Simulation summary

r2SCAN predicts that the neutral H interstitial in IrRh4Al5 (P4/mmm) (40-atom cell, μ_i = μ_i(pure element)) has an E_f of 1.47 eV.
HSE06 gives the (11-20) surface of BaCuBi (P-6m2) (4.6 Å thick) a calculated direct band gap of 0.949 eV.